## Cd3(BO3)2 in P-1, (111) surface
DFT-r2SCAN results
surface formation energy: 0.75 J m⁻²

## Zr2TiC3 in P-3m1, (10-12) surface
RPBE results
O adsorption energy (RPBE): -0.25 eV

## chalcopyrite cadmium germanium arsenide, N interstitial
the study of a defect (r²SCAN, against HSE06's band edges) results
defect formation energy (DFE) with E_F at the center of the band gap, under defect-favoring growth conditions: 3.34 eV
energy to form the interstitial from its elemental reservoir at a mid-gap Fermi level: 2.31 eV

## MgNiSb2 in P-3m1
DFT-r2SCAN results
shear modulus μ: 34 GPa
Young modulus: 89 GPa

## ordered MgSe0.8S0.2 in Immm
r²SCAN+rVV10 results
E_f: -1.51 eV atom⁻¹

## Sc2GeSe (001) in I41/amd
r²SCAN+rVV10 results
surface formation energy: 0.92 J m⁻²

## famatinite-type In0.25Ga0.75P in I-42m
DFT-r2SCAN results
E_f: -0.47 eV atom⁻¹

## Zr4GaC3 in P63/mmc
DFT-r2SCAN results
shear modulus μ: 125 GPa
Young modulus: 300 GPa